Computed values

We ran HSE06 on r²SCAN geometries on interstitial Ir in amorphous Y₂Si₂O₇ (defect charge +1, EF at mid-gap, mean over cells (lowest-energy site in each)) (remark: not checked against measurements; a learned potential made the glass; the glass settled further in some cells) and found that its solution energy (against a free Ir atom) is -3.42 eV.

We ran HSE06 on r²SCAN geometries on gallium-doped c-ZnS (F-43m) (Ga on 6.25% of Zn sites, 1.6×10²¹ Ga atoms per cm³) (neutral dopants arranged periodically, fixed undoped r2SCAN cell, without spin-orbit interaction) (remark: not checked against measurements; one dopant per cell can't show mixed charge states) and found that its number of free carriers per dopant in the host's bands is 0.00.

We ran PBE0-D3(BJ)//ωB97X-D3(BJ) on the gas-phase dissociation W(CO)4(PMe3) → W(CO)4 + PMe3 (remark: not checked against measurements) and found that its bond dissociation energy at 0 K is 2.29 eV.

We ran HSE06 hybrid DFT on the Nᵢ defect in B4 ZnO (charge 0, spin 1/2, about Cs symmetry, nucleus: N with 1 O at 1.36 Å and 2 Zn at 1.93 to 1.94 Å, part of the defect and with the most spin) and found that its principal ¹⁴N hyperfine value (smallest in size) is -5.41 MHz, its principal ¹⁴N hyperfine value (middle in size) is -7.98 MHz, its principal ¹⁴N hyperfine value (largest in size) is 108 MHz and its core-polarization part of the isotropic ¹⁴N hyperfine coupling is -38.4 MHz.